First-principles data

Calculations on In₂RhEu in Cmcm, no. 63 with r2SCAN yield a plasma frequency of 3.61 eV, a rms Fermi velocity of 4.07 ×10⁵ m/s, a resistivity times mean free path of 17.5 ×10⁻¹⁶ Ω m², a lowest plasma frequency of 2.83 eV, a highest plasma frequency of 4.16 eV and a resistivity times mean free path along best axis of 12.5 ×10⁻¹⁶ Ω m².
With r2SCAN, we obtain for Ga₂CuIr₂FeHf₂ in P-4m2, no. 115 a states at the Fermi level of 0.50 per eV per atom.
With HSE06, we obtain for CoAuF6 in P-1 a calculated least direct gap of 3.36 eV and a calculated band gap with spin-orbit coupling of 3.29 eV.
With r2SCAN, we obtain for InNb₅ in Cmmm, no. 65 a states at the Fermi level per eV per atom of its element (Nb 4d) of 0.78, a states at the Fermi level per eV per atom of its element (In 5s) of 0.024 and a states at the Fermi level per eV per atom of its element (In 5p) of 0.25.
With r2SCAN, we obtain for PtSc₂Ge₂ in C2/m, no. 12 a mean Bader charge (Sc) of 1.57 e, a mean Bader charge (Pt) of -1.61 e and a mean Bader charge (Ge) of -0.77 e.
With r2SCAN+rVV10, we obtain for Gd₃LaO₄Br₄ in Amm2, no. 38 a volume of 20.5 Å³ per atom.
Calculations on SnSr₆O₈ in Fm-3m, no. 225 with r2SCAN yield an electron density of states mass of 0.40 m_e, an effective density of conduction states at 300 K of 6.4e+18 per cm³, a distance to the next conduction band of 1.63 eV, a hole mass of 1.6 m_e, a hole density of states mass of 7.6 m_e and an effective density of valence states at 300 K of 5.3e+20 per cm³.
Calculations on Y₈Si₃PTe₄ in R-3m, no. 166 with r2SCAN+rVV10 yield a states at Fermi level with spin-orbit coupling of 0.18 per eV per atom.
With r2SCAN, we obtain for NdTaO4 in C2/c a mean Bader charge (Nd) of 2.29 e, a mean Bader charge (Ta) of 2.94 e and a mean Bader charge (O) of -1.31 e.
With r2SCAN, we obtain for AgCs₃F₇ in P4/mbm, no. 127 a plasma frequency of 0.34 eV, a rms Fermi velocity of 0.52 ×10⁵ m/s, a resistivity times mean free path of 269 ×10⁻¹⁶ Ω m², a lowest plasma frequency of 0.09 eV, a highest plasma frequency of 0.41 eV and a resistivity times mean free path along best axis of 189 ×10⁻¹⁶ Ω m².
Calculations on ordered LaI₁.₅Cl₁.₅ in P-6, no. 174 with r2SCAN+rVV10 yield a field gradient Vzz (I) of 11.1 ×10²¹ V/m², a field gradient's asymmetry (I) of 0.51, a quadrupole coupling size (I) of 184 MHz, a highest NQR line (I) of 52.8 MHz, a field gradient Vzz (Cl) of -6.04 ×10²¹ V/m² and a field gradient's asymmetry (Cl) of 0.19.
With r2SCAN+rVV10, we obtain for C₁₄H₁₉NO₅S in P2₁, no. 4 a mean Bader charge (C) of 0.18 e, a mean Bader charge (H) of 0.07 e, a mean Bader charge (O) of -1.27 e, a mean Bader charge (N) of -1.34 e and a mean Bader charge (S) of 3.77 e.